Simulation summary

MEAM (force field) gives CoFe (space group Cm) (under uniaxial strain of +2.4% in the [100] direction) an energy difference ΔE with respect to the unstrained lattice of 2.211 meV per atom and a uniaxial stress (tension positive) of 2.401 GPa.
SevenNet-l3i5 (machine-learned potential) gives LiAlO2 (space group Cmmm) (cell parameters taken from LiGaO2) (remark: without LO-TO splitting) a maximum zone-center phonon frequency (no LO-TO splitting) of 676 cm-1.